DFT results

formula  case  theory  remark  mole fraction at T(P$_{vap}$ = 1 Torr)
gaseous TiC10H24N2O4 in the saturated vapor over solid Ti2(dmae)4(C2H4O2)2 (C2H4O2 has SMILES [O-]CC[O-])  crystal of discrete molecules packed in P$\bar{1}$, 1 f.u. in the primitive cell  PBE0-D4//rev-vdW-DF2  the same calculation in rev-vdW-DF2 missed its lab check on differences between like compounds; melting and decomposition are ignored; this method overstates metal-organics' vapor pressures, on average over tenfold  0.51
gaseous NbC13H31O5 in the saturated vapor over solid Nb2(OiPr)8(OMe)2  hypothetical P$\bar{1}$ molecular crystal with the packing of its Ta counterpart, primitive cell with Z = 1  PBE0-D4//rev-vdW-DF2  the same calculation in rev-vdW-DF2 missed its lab check on differences between like compounds; melting and decomposition are ignored; this method overstates metal-organics' vapor pressures, on average over tenfold; a very soft mode may overstate the entropy and pressure  0.91